Computed values

Bi2Br2ClI3, sheet by PBE → mixing enthalpy ΔH_mix with respect to Bi2Br3I3 and Bi2Cl3I3 in the same 2D structure -0.007 meV atom⁻¹